Computed values

Crystal	Space group	Case	Method	Remark	Result
Ru	P6_3/mmc, no. 194	calcium on a ruthenium site at a coherent twin boundary (CTB) on (10-12)	r2SCAN meta-GGA	not checked against measurements; the reference site may not be converged	E_seg at the tighter in-plane site of the fault, negative for binding 0.277 eV; segregation energy at the lowest-energy site near the fault (negative = bound) -1.350 eV
zinc oxide ZnO	P6_3mc, no. 186	Sb substituting for O at an IDB*-type inversion domain boundary on (10-10), in the q = -1 charge state	r2SCAN meta-GGA	not checked against measurements	E_seg at the site nearest the fault plane, negative for binding 0.106 eV; segregation energy at the lowest-energy site near the fault (negative = bound) -0.090 eV
gallium nitride GaN	P6_3mc, no. 186	substitutional Ge on the N site at the (11-20) prismatic stacking fault, fault vector 1/2[1-101], defect charge q = -1	PBEsol on r²SCAN geometries	not checked against measurements	E_seg at the site nearest the fault plane, negative for binding -0.676 eV
Cu	Fm-3m	S on Cu's site at the top of the slip by 1/2[1-10] on (110)	PBEsol on r²SCAN geometries	not checked against measurements	E_seg at the site nearest the fault plane, negative for binding -0.780 eV
Au	Fm-3m, no. 225	Pd_Au at the unstable stacking fault along the 1/6[11-2] slip path on (111)	RPBE on r²SCAN geometries	not checked against measurements	E_seg at the site nearest the fault plane, negative for binding 0.062 eV; segregation energy at the lowest-energy site near the fault (negative = bound) 0.003 eV
IrAl	Pm-3m	Co on Ir's site at the antiphase boundary on (110), with a shift of 1/2[1-11], after sliding sideways from the ideal structure	r2SCAN meta-GGA	not checked against measurements; the reference site may not be converged	E_seg at the site nearest the fault plane, negative for binding 0.383 eV; segregation energy at the lowest-energy site near the fault (negative = bound) 0.325 eV
CdTe	F-43m	Mn on Cd's site at the intrinsic stacking fault on (111), charge 0	HSE06 on r²SCAN geometries	not checked against measurements	E_seg at the site nearest the fault plane, negative for binding -0.003 eV
single Ru_Al defect 2.8 Å beneath the Al-terminated RuAl(100) surface	-	-	rev-vdW-DF2	this method missed its lab check on pure metals; magnetic, but relaxed without spin; reference state: magnetic, but relaxed without spin	E_segr from a like site at 5.8 Å depth to this site (negative if exothermic) 0.04 eV
gallium arsenide GaAs	F-43m, no. 216	selenium on an arsenic site at a coherent twin boundary (CTB) on (111), rotational twin, charge state +1	HSE06 on r²SCAN geometries (VASP)	not checked against measurements; uncertain by about 0.005 eV from the potential step across the fault	dopant segregation energy at the site closest to the fault plane, taken from the side of the polar fault with the lower dopant energy, negative values meaning segregation is favored -0.022 eV
SiC	F-43m, no. 216	interstitial Cu atom at a coherent twin interface on the (111) plane, rotational twin, charge state +1	PBEsol on r²SCAN geometries	not checked against measurements	minimum segregation energy over sites in the planar fault, for the side of the polar fault on which the defect has the lower energy, negative if bound to the fault 0.128 eV; minimum segregation energy over sites near the planar fault, for the side of the polar fault on which the defect has the lower energy, negative if bound to the fault 0.028 eV
Ag	Fm-3m, no. 225	Mo_Ag at the ISF on the (111) plane	r2SCAN meta-GGA	not checked against measurements	E_seg at the site nearest the fault plane, negative for binding 0.022 eV; segregation energy at the lowest-energy site near the fault (negative = bound) 0.002 eV
molybdenum silicide MoSi2	I4/mmm, no. 139	Mn replacing Mo at a stacking fault with (110) fault plane, R = 1/4[1-11]	r2SCAN meta-GGA	not checked against measurements; the guest's magnetic state differs between sites	E_seg at the site nearest the fault plane, negative for binding -0.077 eV
substitutional Ge at a top-layer Al site of the Al-terminated NiAl(100) surface	-	-	RPBE on rescaled rev-vdW-DF2 geometries	the same calculation in rev-vdW-DF2 missed its lab check on pure metals	E_segr from a like site at 5.7 Å depth to this site (negative if exothermic) -1.05 eV
Ir	Fm-3m	Cd on Ir's site at the intrinsic stacking fault on (111)	RPBE on r²SCAN geometries	not checked against measurements	E_seg at the site nearest the fault plane, negative for binding -0.281 eV
one carbon atom incorporated on the cobalt sublattice of CoSi at 0.9 Å below the Co/Si-terminated (100) face	-	off-site relaxation of C	r²SCAN+rVV10 on rescaled rev-vdW-DF2 geometries	the same calculation in rev-vdW-DF2 missed its lab check on pure metals; the slab may have a lower magnetic state; reference state: run without spin, though it may be magnetic	E_segr from a like site at 4.3 Å depth to this site (negative if exothermic) -1.71 eV
Ta	Im-3m, no. 229	interstitial N atom at a coherent twin interface on the (112) plane, after shear displacement parallel to the boundary plane, starting from the ideal structure	r2SCAN meta-GGA	not checked against measurements; may be too low, as whole planes slid; may not be converged with the cell's size	segregation energy for the most stable site in the planar fault, with negative values meaning binding -0.561 eV
single C_Si defect 1.4 Å beneath the Si-terminated NiSi2(111) surface	-	off-site relaxation of C	BEEF-vdW on rescaled rev-vdW-DF2 geometries	the same calculation in rev-vdW-DF2 missed its lab check on pure metals; metastable, as a structure with a displaced host atom lies lower; reference state: a whole plane shifted sideways, so it may depend on the slab's size	E_segr from a like site at 4.6 Å depth to this site (negative if exothermic) -0.21 eV
aluminum arsenide AlAs	F-43m, no. 216	N_As at the ISF on the (111) plane, in the q = 0 charge state	HSE06 on r²SCAN geometries	not checked against measurements	E_seg at the site nearest the fault plane, negative for binding -0.008 eV; segregation energy at the lowest-energy site near the fault (negative = bound) -0.018 eV
single Sn_Si defect 2.7 Å beneath the Si-terminated IrSi(011) surface	-	c > a > b cell setting	rev-vdW-DF2	this method missed its lab check on pure metals; reference state: a whole plane shifted sideways, so it may depend on the slab's size	E_segr from a like site at 4.5 Å depth to this site (negative if exothermic) -0.04 eV
gallium phosphide GaP	F-43m, no. 216	P vacancy at the (111) coherent twin boundary, rotational twin, charge state +1	HSE06 on r²SCAN geometries (VASP)	not checked against measurements; uncertain by about 0.005 eV from the potential step across the fault	dopant segregation energy at the site closest to the fault plane, taken from the side of the polar fault with the lower dopant energy, negative values meaning segregation is favored -0.017 eV; minimum segregation energy over sites near the planar fault, for the side of the polar fault on which the defect has the lower energy, negative if bound to the fault -0.051 eV
Nb	Im-3m, no. 229	V_Nb at the maximum of the generalized stacking fault energy curve for 1/2[1-11] slip on (110)	r2SCAN meta-GGA	not checked against measurements	E_seg at the site nearest the fault plane, negative for binding -0.739 eV
Al	Fm-3m	Bi substituting for Al at the unstable stacking fault for 1/6[11-2] slip on (111)	PBEsol on r²SCAN geometries	not checked against measurements	E_seg at the site nearest the fault plane, negative for binding -0.240 eV
Mo	Im-3m, no. 229	Sb_Mo at the unstable stacking fault along the 1/2[1-11] slip path on (110)	PBEsol on r²SCAN geometries	not checked against measurements; the reference site may not be converged	E_seg at the site nearest the fault plane, negative for binding -0.821 eV
Ge	Fd-3m, no. 227	interstitial Au atom at a coherent twin interface on the (111) plane, in the q = +1 charge state	r²SCAN (VASP)	not checked against measurements; the reference site may not be converged	segregation energy for the most stable site in the planar fault, with negative values meaning binding -0.122 eV